DFT results

With ωB97M-V//ωB97X-D3(BJ), we obtain for gaseous WO2(NEtMe) (name: (ethylmethylamido)dioxotungsten) (remark: not checked against measurements) an adiabatic electron affinity (EA_a) of 1.81 eV. Calculations on the H-transfer step from adsorbed CH3N(CH3)CHC(CH2)O to the Cu(111) surface, CH3N(CH3)CHC(CH2)O* → CH3N(CH2)CHC(CH2)O* + H* with optB88-vdW//rev-vdW-DF2 (remark: not checked against measurements) yield a ΔEr (each adsorbed species calculated separately) of 0.51 eV. With ωB97M-V//ωB97X-D3(BJ), we obtain for gaseous Ru(N2) (name: (dinitrogen)ruthenium) an E(cation//cation) − E(cation//neutral) of -0.32 eV. With ωB97M-V/SMD//B3LYP-D4, we obtain for the aqueous oxidation of the Ge-Ge bond of GeH2(GeH3)-GeH3 (a cluster model of germanium) by H2O2 with H3O⁺ (3 more explicit waters, c(etchant) = 1 mol/L, etchant preassembled, oxidation in one step) (remark: this method missed its lab check; probably too high, as this functional overestimates saddles with a long O-O bond) an electronic energy of the transition state relative to the separated reactants (2 Ge-O bonds form, Ge-Ge breaks, O-O breaks and H transfer) of 103.3 kJ/mol. Calculations on the reaction Ru(EtCp)* + H2 → RuH(EtCp)* + H* (with that H on an atom that held the fragment) on amorphous WO3 with 4.1 OH per nm² (a model of tungsten's native oxide), carrying the product of O-H* + Ru(EtCp)2 → O-Ru(EtCp)* + EtCpH (surface cell area 1.46 nm², p = 10 Pa) with transition-state theory on r2SCAN+rVV10 (remark: not checked against measurements; may be too low, as electrons probably enter the slab's coarsely sampled conduction band; one patch of a glass that a learned potential made) yield an Arrhenius activation energy of the surface reaction starting from the adsorbed state at 250 °C of 1.24 eV, a log10 of the attempt frequency for reaction from the adsorbed state in s⁻¹ at 250 °C of 13.1, a lg(k/s⁻¹) for the reaction starting from the adsorbed state, 250 °C of 1.2, a log10(k_−1/s⁻¹) for the reverse step at 250 °C of 8.1 and a log10 of the forward rate per site in s⁻¹ at 250 °C, ignoring the reverse reaction of -5.7. With a collision-limit estimate on CCSD(T)//PBE0-D3(BJ), we obtain for the gas-phase reaction [Cu(OH)]2 → 2 Cu(OH) (remark: not checked against measurements; a large T1 diagnostic) a log10(k∞,max/s⁻¹) at 200 °C of -7.1, a log10(k∞,max/s⁻¹) at 300 °C of -3.0 and a log10(k∞,max/s⁻¹) at 400 °C of -0.1. With r2SCAN-D4/SMD//B3LYP-D4, we obtain for H3O⁺-assisted cleavage of the Si–O bond by HF in water for the SiF3-OSi(OH)2F cluster model of SiO2 (extra explicit H2O: 3, etchant: 1 mol/L, preassociated, mechanism: associative) (remark: this method missed its lab check; in ωB97M-V/SMD it lies below a neighboring minimum, so is no barrier from that side) a G_rel of the 3rd TS (H transfer, T = 25 °C, zero at separated reactants) of 16.2 kJ mol⁻¹ and a ΔG(isolated reactants → Si–O cleavage TS4) at 25 °C of 33.7 kJ mol⁻¹. Calculations on an adlayer of tmm on Ru(10-11) (0.93 nm² cell, tmm: trimethylenemethane) with rev-vdW-DF2 yield an electron work function at a surface coverage of 1.1 nm⁻² of 4.50 eV, an adsorbate Bader charge, averaged over the adlayer, at 1.1 adsorbates/nm² of -0.52 e, an electron work function at a surface coverage of 2.2 nm⁻² of 4.03 eV, an adsorbate Bader charge, averaged over the adlayer, at 2.2 adsorbates/nm² of -0.59 e, an electron work function at a surface coverage of 3.2 nm⁻² of 3.92 eV and an adsorbate Bader charge, averaged over the adlayer, at 3.2 adsorbates/nm² of -0.57 e. With r2SCAN+rVV10, we obtain for tBuOH adsorbed on amorphous HfO2 with 6.7 OH per nm² (adsorbed as the whole molecule, 0.84 per square nanometre) (remark: one small patch, and a learned potential made the glass) a shortest O-Hf bond length between adsorbate and surface of 2.36 Å and a largest Δd(C-O) on adsorption of 0.018 Å. Calculations on the etch step *Ga + *OH + HF(g) + NH3(g) → *Ga-F + H2O(g) + NH3(g) (HF turning OH into H2O, with NH3 as the proton's relay, with its F going to Ga) on a-InGaZnO4 surface, OH coverage 6.9 nm⁻² (periodic surface cell, 1.16 nm² in area) with r2SCAN+rVV10 (remark: not checked against measurements; a higher saddle may lie on the way; one patch of a glass that a learned potential made; the product is barely a minimum; the saddle covers only a later part of the step; the saddle covers only part of the step; the surface is metastable, as it has a lower form) yield a reverse barrier from the adsorbed products of 0.01 eV. Calculations on gaseous Ga(SH)⁺ (doublet, cation of: (sulfanyl)gallium) with ωB97X-D3(BJ) yield a Hirshfeld charge of the gallium atom of 0.81 e, a Hirshfeld charge on the SH ligand of 0.19 e, a Hirshfeld spin density on Ga of 0.58 and a Hirshfeld spin population on the sulfanyl ligand of 0.42. Calculations on the band of the symmetric N-C stretch of CH3 bonded to N (mixed with the rock of CH3 bonded to N; one mode per cell) at the reacting site after the step Ge-H* + SiMe3(NMe2) → Ge-NMe2* + SiHMe3 on Ge(100)-(2×1), with one H on each dimer atom (1.3 nm² cell) with DFT-PBEsol (remark: not checked against measurements; the product may have lower forms) yield an infrared intensity per cell for polarization perpendicular to the surface of 18 km/mol. Calculations on the H-transfer step from adsorbed CH2CCHC to the Co(0001) surface, CH2CCHC* → CHCCHC* + H* with rev-vdW-DF2 (remark: not checked against measurements) yield a ΔEr (each adsorbed species calculated separately) of -0.46 eV. With DFT (r2SCAN), we obtain for the Pt vacancy on Si-terminated I4/mmm Pt2Si(001) (lowest-energy termination, no surface reconstruction) (remark: not checked against measurements; this ideal face wouldn't be stable in equilibrium) a 300 °C effective formation energy referred to the bulk crystal at stoichiometry of 1.02 eV. With PBE0-D3(BJ) on r2SCAN+rVV10 geometries, we obtain for the reaction Si-N + H2 → Si-H + H-N of one molecule with one Si-N bond in hydrogenated amorphous silicon carbonitride (SiCN:H) with 39% H (modelled as Si36N22C28H54) (at one 1.73 Å bond picked as typical, with the attacked Si bonded to 2 N and 2 C, and the leaving N to 1 H and 2 Si at angles of 121° and 123° to the bond) (remark: the glass is a bond-switching model) a calculated HOMO–LUMO gap at Γ of the initial molecule-free cell of 5.67 eV, a calculated Γ-point band gap of the supercell in the pre-reaction complex of 5.67 eV, a calculated Eg(Γ) at the transition state of 5.64 eV and a calculated Γ-point electronic gap of the cell in the reaction's final state of 5.69 eV. Calculations on Ni_W in free-standing monolayer 2H-WSe2 with r2SCAN+rVV10 (remark: a lower bound, as the guest's own compounds aren't counted; not checked against measurements) yield a neutral defect formation energy (W-rich, Ni from fcc Ni) of 3.38 eV and a neutral defect formation energy (Se-rich, Ni from fcc Ni) of 1.76 eV.